{"formula": "BaO", "sg": "P42/mnm", "xc": "PBEsol", "minimum optical phonon frequency ω_min at the Γ point (imaginary modes negative) [cm-1]": 29.36, "ε_∞ (isotropic average)": 3.606, "directionally averaged long-wavelength refractive index": 1.899, "experimental value": "BaO (Fm-3m): refractive index = 1.98 (at 589.3 nm, 293 K); BaO (rocksalt, Fm-3m): electronic permittivity = 3.83"}
{"formula": "MgSc2Te4", "sg": "R-3m", "xc": "BEEF-vdW", "minimum optical phonon frequency ω_min at the Γ point (imaginary modes negative) [cm-1]": 32.23}
{"formula": "Au-Cu-Zn compound AuCu2Zn", "sg": "I4/mmm", "xc": "PET-OMAD-S (machine-learned potential)", "minimum optical phonon frequency ω_min at the Γ point (imaginary modes negative) [cm-1]": 94.82}
{"formula": "indium lead antimonide InPbSb", "sg": "P6_3mc", "xc": "WC", "minimum optical phonon frequency ω_min at the Γ point (imaginary modes negative) [cm-1]": 37.85}
{"formula": "Ga5NP3As", "sg": "Imm2", "xc": "r²SCAN", "minimum optical phonon frequency ω_min at the Γ point (imaginary modes negative) [cm-1]": 71.04, "lattice thermal conductivity at 300 K, averaged over x, y and z [W m⁻¹ K⁻¹]": 17.27, "isotopically pure lattice thermal conductivity κ_pure at 300 K, averaged over x, y and z [W m⁻¹ K⁻¹]": 17.60}
{"formula": "rock-salt GaN", "sg": "Fm-3m", "case": "+1.5% isotropic strain within the (110) plane", "xc": "PET-OMat-S (machine-learned potential)", "minimum optical phonon frequency ω_min at the Γ point (imaginary modes negative) [cm-1]": 117.1}
{"formula": "Cs3OI", "sg": "Pm-3m", "xc": "PBEsol", "minimum optical phonon frequency ω_min at the Γ point (imaginary modes negative) [cm-1]": -78.81}
{"formula": "ScBr2I", "sg": "P6_3/mmc", "case": "using the TlBr2I cell parameters", "xc": "PBEsol", "minimum optical phonon frequency ω_min at the Γ point (imaginary modes negative) [cm-1]": -133.1}